Computed values

crystal & space group & functional & result \\
\hline
Ga₃AlNAs₃ & P3m1, no. 156 & r²SCAN & mass density 4.961 g/cm³; avg. NN distance r_NN 2.264 Å; unit-cell edge length a 3.823 Å; length of lattice vector c 12.56 Å; average distance from the N site to its 4 nearest neighbors 2.184 Å \\
cobalt vanadium germanide (Co₄VGe) & Pmc2₁, no. 26 & GGA-PBEsol & mass density 9.138 g/cm³; avg. NN distance r_NN 2.366 Å; unit-cell edge length a 3.642 Å; cell parameter along the b axis 7.297 Å; length of lattice vector c 4.913 Å; average distance from the V site to its 10 nearest neighbors 2.435 Å \\
Sc6Ru3Zn3BC2 & C2/m & r²SCAN & mass density 5.476 g/cm³; avg. NN distance r_NN 2.272 Å; unit-cell edge length a 10.09 Å; cell parameter along the b axis 6.461 Å; length of lattice vector c 7.556 Å; lattice parameter β (conventional cell) 98.37 ° \\
TiTa2Mo & P4/mmm & r²SCAN & mass density 12.22 g/cm³; avg. NN distance r_NN 2.788 Å; unit-cell edge length a 3.226 Å; length of lattice vector c 6.603 Å; shortest interatomic distance involving Mo 2.759 Å \\